First-principles data

## zinc-blende InP in F-43m, Sc on In's site, charge 0, atom: P with 1 Sc at 2.55 Å and 3 In at 2.56 Å, 2.5 Å from the defect
PBEsol ΔSCF on r2SCAN geometries results
remark: such values missed their lab check, which had only other elements; one k-point can split like atoms by about 0.3 eV
P 2p binding energy shift with respect to the pristine bulk: -0.25 eV